DFT results

Task: estimate the GGA-PBEsol result for the band of the bend of OH bonded to Si (the lower in wavenumber of 2 such; one mode per cell) at the reacting site after the step Zn-O-H* + Hf(NMe2)4 → Zn-O-Hf(NMe2)3* + HNMe2 (earlier: ZnMe2 binds at O-H and loses Me as CH4, then H2O replaces the grafted group's Me with OH, releasing CH4) on low-cristobalite SiO2(101) (single-silanol coverage: 4.9 nm⁻²) (1.6 nm² per periodic cell) (remark: not checked against measurements; the product may have lower forms).
Answer: infrared intensity (per cell, field normal to the surface) 6.3 km/mol